DFT results

With DFT-PBEsol, we obtain for a single Rh adatom on Rh(111) with Bi in a quarter of its top layer (remark: the added element's arrangement is assumed) a shortest distance to an Rh atom at the transition state of the lowest-barrier hop of 2.34 angstrom, a height h at the TS of the most favorable hop, above the top atom of the clean surface of 1.32 angstrom, a Bader charge at the transition state of the lowest-barrier hop of -0.15 e and a size of the adatom's Hirshfeld spin moment at the activated state of the easiest hop of 0.00 Bohr magnetons.